First-principles data

At the r2SCAN+rVV10 level, CaPbTi2O5S in Amm2, #38 (remark: doubtful: the cell and its end members may not have kept one structure) shows an energy of mixing from Pb2Ti2O5S and Ca2Ti2O5S in the Amm2 structure of 17.96 meV/atom.